First-principles data

| compound | space group | case | functional | remark | result |
|---|---|---|---|---|---|
| Ti5WZn2 intermetallic | I4/mmm, no. 139 | substitutional Zr on the Ti site (next to 8 Ti, 2 W and 4 Zn), substituted fraction x = 1/20 | HSE06 | - | density of states within about 0.4 eV of the Fermi level 0.826 states/eV per atom |
| Y3Cu4Zn2 intermetallic | C2/m, no. 12 | (010) surface plane, film 6.4 angstroms in thickness | HSE06 | doubtful: it includes the strain energy of another functional's geometry | surface energy 1.2 J/m2 |
| NaCl-type cerium antimonide(001) | - | film 6.3 angstroms in thickness | PBEsol | - | net moment 0.5 μB/atom |
| PtSbSe(010) | Pmn2_1, no. 31 | film 10.3 angstroms in thickness | r²SCAN | - | surface energy 1.3 J/m2 |